We ran HISS on the (100) facet of orthorhombic potassium copper vanadium selenide K2CuVSe4 (Fddd, No. 70) (5.5 Å thick film) and found that its net magnetic moment μ is 0.12 μB per atom.
We ran HSE12s on monoclinic NdSBr (P21/c, No. 14) and found that its net magnetic moment μ is 1.00 μB per atom.